tetragonal MnSe (P4/nmm) was studied in rev-vdW-DF2, where its Drude plasma energy ħω_p along the c axis equals 0.889 eV, its ρ0λ averaged over transport directions equals 24.68 10⁻¹⁶ Ω m², its ρλ figure of merit for basal-plane transport equals 17.39 10⁻¹⁶ Ω m² and its c-axis resistivity–mean free path product equals 152.6 10⁻¹⁶ Ω m².
Within PBE+D3(BJ), 1T-TiTe2 (P-3m1) (remark: doubtful) is found to have a Drude plasma energy ħω_p along the c axis of 2.280 eV.
Within DFT (PBEsol), tetragonal CoAlCu2 (P4mm) is found to have a Drude plasma energy ħω_p along the c axis of 3.801 eV, a ρ0λ averaged over transport directions of 11.55 10⁻¹⁶ Ω m², a ρλ figure of merit for basal-plane transport of 10.30 10⁻¹⁶ Ω m² and a c-axis resistivity–mean free path product of 15.23 10⁻¹⁶ Ω m².
Within DFT (PBEsol), hexagonal FeCo2Ni (P-6m2) is found to have a Drude plasma energy ħω_p along the c axis of 5.013 eV, a ρ0λ averaged over transport directions of 6.565 10⁻¹⁶ Ω m², a ρλ figure of merit for basal-plane transport of 6.078 10⁻¹⁶ Ω m² and a c-axis resistivity–mean free path product of 7.815 10⁻¹⁶ Ω m².